* Cs3H2Br (space group P-3m1), Ba incorporated on the Cs sublattice (Ba_Cs) (next to 6 H), 1 out of 12: HSE06 hybrid DFT theoretical energy of the lowest unoccupied state relative to the highest occupied state 0.000 eV
* Hg3ZnTe4 (space group Amm2), Al incorporated on the Hg sublattice (Al_Hg) (site 1 of 2), 1 out of 12: r2SCAN meta-GGA theoretical energy of the lowest unoccupied state relative to the highest occupied state 0.000 eV
* Ga5Al2N5P2 (space group P1), neutral Al vacancy (V_Al) (4-fold site), calculated in a cell of 28 atoms: AM05 theoretical energy of the lowest unoccupied state relative to the highest occupied state 0.000 eV
* In5Ga3Sb8 (space group P1), Sn substituting for Ga (site 3 of 3), 1 in 6: DFT (PBEsol) theoretical energy of the lowest unoccupied state relative to the highest occupied state 0.000 eV